DFT results

formula & space group & system & method & remark & surface energy [J m⁻²] & measured \\
\hline
AgInSeTe & R3m & (11-20) surface, 6.7 Å film & HSE06 & doubtful: it includes the strain energy of another functional's geometry & 0.2 & - \\
CaBiS$_2$Br & C2/m, No. 12 & (010)-oriented surface, film 4.0 angstroms in thickness & PBEsol & - & 0.3 & - \\
NH$_4$At & P$\bar{4}$3m, No. 215 & (110)-oriented surface, film 9.2 angstroms in thickness & r2SCAN & - & 0.2 & - \\
Ba2SeTe & Pmmn & (010) surface, 6.8 Å film & HSE06 & - & 0.3 & - \\
TaNb$_3$Mo & P$\bar{1}$, No. 2 & (100)-oriented surface, film 10.3 angstroms in thickness & optPBE-vdW & doubtful: it includes the strain energy of another functional's geometry & 2.6 & - \\
MgZr$_4$Zn & P4/mmm, No. 123 & (110)-oriented surface, film 8.9 angstroms in thickness & PBEsol & - & 1.7 & - \\
RhAsS & Pca2$_1$, No. 29 & (010)-oriented surface, film 17.3 angstroms in thickness & revTPSS & doubtful: it includes the strain energy of another functional's geometry & 1.6 & - \\
TlTaF$_6$ & R$\bar{3}$m, No. 166 & (11$\bar{2}$0)-oriented surface, film 7.8 angstroms in thickness & r2SCAN & doubtful: it includes the strain energy of another functional's geometry & 0.1 & - \\
HgBiAs & R3m, No. 160 & (11$\bar{2}$0)-oriented surface, film 4.0 angstroms in thickness & r2SCAN & doubtful: it includes the strain energy of another functional's geometry & 0.3 & - \\
lanthanum niobate & I4$_1$/a, No. 88 & (101)-oriented surface, film 9.7 angstroms in thickness & r2SCAN & - & 1.0 & - \\
Cu2CdIn2Se5 & Cm & (010) surface, 4.1 Å film & N12 & doubtful: it includes the strain energy of another functional's geometry & 0.2 & - \\
Rb3Mn2Br7 & I4/mmm & (100) surface, 7.9 Å film & r2SCAN & not the ground state & 0.2 & - \\
Hf$_2$Sn & I4/mmm, No. 139 & (001)-oriented surface, film 4.8 angstroms in thickness & vdW-DF-C09 & doubtful: it includes the strain energy of another functional's geometry & 2.8 & - \\
CuGe$_2$P$_3$ & Cc, No. 9 & (010)-oriented surface, film 5.7 angstroms in thickness & PET-OMAD-S (machine-learned potential) & - & 0.9 & - \\
Au$_2$GaSb & I$\bar{4}$2d, No. 122 & (110)-oriented surface, film 11.2 angstroms in thickness & PBEsol & doubtful: the cells may differ in a second way, such as a distortion that only some of them made, so their differences needn't come from the stated change & 0.5 & - \\
CaLa$_2$O$_2$ & I4/mmm, No. 139 & (100)-oriented surface, film 8.2 angstroms in thickness & LDA & - & 0.7 & - \\
Ti5Rh4Pt & P4/mmm & (110) surface, 4.1 Å film & r²SCAN+SOC & doubtful: it includes the strain energy of another functional's geometry & 2.0 & - \\
Au$_3$Cu$_2$ & C2/m, No. 12 & (001)-oriented surface, film 13.4 angstroms in thickness & r²SCAN+SOC & doubtful: it includes the strain energy of another functional's geometry & 1.2 & Cu0.4Au0.6 (alloy): mean surface energy 0.91 J/m² (1123 K) \\
Ca$_4$PtAu & P4/mmm, No. 123 & (101)-oriented surface, film 4.0 angstroms in thickness & mBEEF & doubtful: it includes the strain energy of another functional's geometry & 0.5 & - \\
FrCuO$_2$ & Cmcm, No. 63 & (100)-oriented surface, film 13.7 angstroms in thickness & r2SCAN & - & 0.2 & - \\
SrLa2SnO6 & P21/c & (001) surface, 6.0 Å film & MACE-MPA-0 (machine-learned potential) & - & 0.8 & - \\
Sr$_2$CdO$_3$ & P$\bar{3}$m1, No. 164 & (11$\bar{2}$0)-oriented surface, film 10.6 angstroms in thickness & r²SCAN+D4 & - & 1.3 & - \\
Ba2PtAuAl4 & Amm2 & (010) surface, 10.7 Å film & r2SCAN & - & 1.1 & - \\
BaMgAl$_2$Si & Imm2, No. 44 & (010)-oriented surface, film 9.2 angstroms in thickness & rev-vdW-DF2 & doubtful: it includes the strain energy of another functional's geometry & 1.0 & - \\
Co$_2$NiAg & I4/mmm, No. 139 & (100)-oriented surface, film 5.4 angstroms in thickness & PET-OMat-S (machine-learned potential) & - & 1.8 & - \\
La$_3$Ni$_2$Ge$_2$ & Immm, No. 71 & (100)-oriented surface, film 6.4 angstroms in thickness & r2SCAN & - & 1.1 & - \\
Ga$_3$BNAs$_3$ & Cm, No. 8 & (010)-oriented surface, film 7.3 angstroms in thickness & PET-OMat-S (machine-learned potential) & - & 0.2 & - \\
Y$_2$RhSn & P2$_1$/m, No. 11 & (010)-oriented surface, film 7.7 angstroms in thickness & HSE06 & doubtful: it includes the strain energy of another functional's geometry & 1.2 & - \\
Pd$_6$CuAs & I4/mmm, No. 139 & (100)-oriented surface, film 4.0 angstroms in thickness & HSE06 & doubtful: it includes the strain energy of another functional's geometry & 1.2 & - \\
YPdZn & P$\bar{6}$2m, No. 189 & (10$\bar{1}$0)-oriented surface, film 6.2 angstroms in thickness & HSE06 & doubtful: it includes the strain energy of another functional's geometry & 1.3 & - \\
Ti$_4$Pd$_4$Zn & I4/mmm, No. 139 & (001)-oriented surface, film 5.7 angstroms in thickness & vdW-DF-cx & doubtful: it includes the strain energy of another functional's geometry & 2.3 & - \\
ZrAu$_2$ & I4/mmm, No. 139 & (100)-oriented surface, film 8.9 angstroms in thickness & r2SCAN & - & 1.9 & - \\